First-principles data

HISS run on CaZnGa2Al (space group I-4m2), -1.5% biaxial strain in the (001) plane finished: DOS near EF (about ±0.2 eV) = 0.152 states/eV per atom, strain-induced change in total energy = 4.421 meV atom⁻¹, average in-plane normal stress (+ tensile, − compressive) = -2.554 GPa
HSE06 run on PtAg2Cu3 (space group P2/m), on the lattice of NiAg2Cu3 finished: calculated energy band gap = 0.00 eV